Simulation summary

Ba3CaSbTe2Cl (Immm, no. 71) by HSE06 (remark: doubtful: the cell and its end members may not have kept one structure) → energy of mixing ΔE_mix (reference states: Ba4SbTe2Cl and Ca4SbTe2Cl, both in space group I4/mmm) 38.65 meV per atom
BaCa3SbTe2Cl (Immm) by PBEsol (remark: doubtful: the cell and its end members may not have kept one structure) → energy of mixing ΔE_mix (reference states: Ba4SbTe2Cl and Ca4SbTe2Cl, both in space group I4/mmm) 31.23 meV per atom